hydroxylated monoclinic HfO2(-111), with 2.3 terminal OH and 2.3 bridging OH per nm², surface Hf atom (bonded to 6 O, and to C of the adsorbate; 1.6 Å below the adsorbate-free surface's top heavy atom) beside intact adsorbed hexafluorobutadiene, coverage 0.76 per nm² | r2SCAN on r2SCAN+rVV10 geometries (remark: a bond of the surface opens) | atoms-in-molecules (AIM) charge on Hf in the ground state: 2.59 e | Bader atomic charge q(Hf) in the core-hole final state, hole charge counted: 2.68 e